First-principles data

At the r2SCAN meta-GGA level, the GePN₃ (1 0 0) surface (space group P2₁) shows a surface energy of 1.36 J/m².

At the G₀W₀@r2SCAN level, RhHf₃ (space group I4̄2m) shows a lifetime of electrons at 2 eV by G0W0 of 4.2 fs, an inelastic mean free path of electrons at 2 eV by G0W0 of 0.5 nm, an inelastic mean free path of electrons at 5 eV by G0W0 of 0.2 nm, a lifetime of holes at 2 eV by G0W0 of 2.9 fs and an inelastic mean free path of holes at 2 eV by G0W0 of 0.7 nm.

According to r2SCAN meta-GGA, the ordered Hf₀.₂₅Zr₀.₇₅O₂ (1 1 2) surface (space group I4̄2m) has a surface energy of 1.31 J/m².

According to r2SCAN+U, UCuBa₂O₆ (space group I4/m) has a volume of 14.9 Å³ per atom.

At the r2SCAN meta-GGA level, Pd3Cu13 (space group Amm2) shows an energy of formation of -0.06 eV per atom.

At the r2SCAN meta-GGA level, Ag₅Mg₃ (space group Cmmm) shows a net moment of 0.00 μB per atom.

At the r2SCAN+rVV10 level, BaBS3 (space group P21/c) shows an energy of formation of -1.25 eV per atom.

According to r2SCAN meta-GGA, C15 Co₂Sc (no spin) has a bulk modulus of 177 GPa.

According to r2SCAN+rVV10, GaSi₂O₆ (space group P1̄) has a density of 3.27 g/cm³, an energy above competing phases of 131 meV/atom and a cohesive energy of 5.81 eV/atom.

According to Boltzmann equation in r2SCAN, zinc-blende TlP (remark: without scattering by electrons; metallic, and in good metals electrons carry most of the heat; the lattice part leaves out scattering by electrons, so may be too high) has a ratio of the best direction's lattice thermal conductivity to the worst's at 300 K by the Boltzmann equation in r2SCAN of 1.00, a lattice thermal conductivity in its worst direction at 300 K by the Boltzmann equation in r2SCAN of 21.59 W/(m K) and a mean lattice thermal conductivity in r2SCAN at 300 K of 21.59 W/(m K).

At the r2SCAN+rVV10 level, tetradymite-type Bi₂TeSe₂ shows an energy of formation of -0.35 eV per atom. Experimentally, it has a formation enthalpy of -128 kJ/mol.

At the HSE06, of the electrons alone, at long wavelengths level, LuYO₄ (space group Cm) shows a birefringence of 0.122 and a refractive index of 1.909.

According to r2SCAN+rVV10, PdNb₂S₆ (space group C2/m) has a bulk modulus of 47 GPa.

According to Boltzmann equation in r2SCAN, InAsO₃ (space group R3m) has a share of the lattice thermal conductivity that is tunnelling between modes at 300 K by the Boltzmann equation in r2SCAN of 2.03 %, a ratio of the best direction's lattice thermal conductivity to the worst's at 300 K by the Boltzmann equation in r2SCAN of 1.16, a lattice thermal conductivity in its worst direction at 300 K by the Boltzmann equation in r2SCAN of 6.27 W/(m K), a mean width of the phonons, as a share of their frequency, at 300 K by the Boltzmann equation in r2SCAN of 3.42 % and a mean lattice thermal conductivity in r2SCAN at 300 K of 6.92 W/(m K).

According to r2SCAN+U+rVV10, Fe7Ti5O18 (space group P1) has a density of 4.86 g/cm³ and an energy above competing phases of 7 meV/atom.

According to r2SCAN+rVV10, HgZn2SeS2 (space group Cmc21) has a shear modulus of 25 GPa and a Young's modulus of 67 GPa.

At the r2SCAN+rVV10 level, the K₂P₂S₆ (1 2 1) surface (space group Immm) shows a surface energy of 0.20 J/m².

At the r2SCAN, with independent particles level, PdO₂ (space group P4₂/mnm) shows a film's extinction coefficient k at 193 nm of 1.91, a film's refractive index n at 193 nm of 0.70 and a thickness for an optical density of 3 at 193 nm of 61 nm.

At the Meep, on r2SCAN level, Ti₂HfN (space group Cmmm) shows a contrast of the mask's dense lines of 94.3 % and a mask's difference in best focus between two pitches of 6.9 nm.

According to r2SCAN meta-GGA, CoFe₄ (space group I4/mmm) has a density of 8.12 g/cm³, an energy above competing phases of -6 meV/atom, a cohesive energy of 4.79 eV/atom and a states at Fermi level of 0.41 per eV per atom.

At the Meep, on PBEsol level, AlCo₂Nd₂ (space group Immm) (gap: HSE06, wavelength: 193, period: 100, width: 30, height: 150) shows a wire grid's extinction ratio at 193 nm of 15.4 dB and a wire grid's transmittance at 193 nm of 27 %.

At the r2SCAN+rVV10 level, the Bi₂S₃ (0001) surface (space group R3̄m) shows an ionization potential of 6.39 eV.

According to r2SCAN meta-GGA, the Zr₃GeSi (2 2 1) surface (space group Cmmm) has a work function of 3.97 eV.

At the r2SCAN+rVV10 level, the (100) surface of MgV2O5 (space group Cmcm) shows a surface energy of 1.17 J/m².

According to HSE06 hybrid DFT, ZnNa₂Si₂O₆ (space group Fdd2) has a calculated least direct gap of 5.80 eV, a density of 3.06 g/cm³ and an energy above competing phases of -5 meV/atom. Measurements on it find a density of 3.1 g/cm³ (zinc chkalovite).

According to r2SCAN meta-GGA, Cu₆La₂Ca (space group P6/mmm) has a volume of 20.3 Å³ per atom.

At the r2SCAN meta-GGA level, β-SnLi₂O₃ shows a shear modulus of 58 GPa and a Young's modulus of 146 GPa.

According to r2SCAN+U with independent particles and r2SCAN+U's gap, V₃Zn₂O₈ (space group P6₃mc) has a spread of the onset of absorption between polarisations of 0.05 eV, an electronic permittivity by independent particles of 7.36, an absorption coefficient at 589 nm of 3.28 per μm and a limiting solar efficiency of a film 50 nm thick of 13.3 %.

According to r2SCAN, for the best-conducting or the mean polarisation, CaBe2Ge2-type Ni₂PrAs₂ (remark: above a zero of ε1 at 1.50 eV that is too damped to count) has an energy of the lowest plasmon for the best-conducting or the mean polarisation of 17.06 eV.

According to r2SCAN meta-GGA, InP₃O₉ (space group Cc) has an energy of formation of -2.27 eV per atom.

At the r2SCAN+U level, GdVO3 (space group Pnma) shows an energy of formation of -3.23 eV per atom.

According to r2SCAN meta-GGA, Er₂Na₂B₂TeO₁₀ (space group P2₁/c) has a shear modulus of 51 GPa and a Young's modulus of 133 GPa.